Calculated properties

Q: What does r2SCAN+rVV10 give for an MFM capacitor at V = 0 (film: Pca21 Hf₀.₅Zr₀.₅O₂ (001), both electrodes: NbN (111) with Nb termination) (8 cation planes thick, ordered alloy, rock-salt NbN strained to fit the film, abrupt single-domain model, polarization counted from cubic fluorite, polarized from bottom to top, with one O moved from the film's outermost layer into the electrode at the top interface, one per 79 Å², neutral cell) (remark: not checked against measurements; an electrode reconstructed)?
A: The relaxed nearest-neighbour distance from the displaced O to N is 2.82 Å.